At the B2GP-PLYP-D3(BJ)//ωB97X-D3(BJ) level, dissociative electron attachment to gas-phase BBr2 yielding BBr⁻ + Br (remark: not checked against measurements) shows an Eth (thermochemical, 0 K) of 2.65 eV.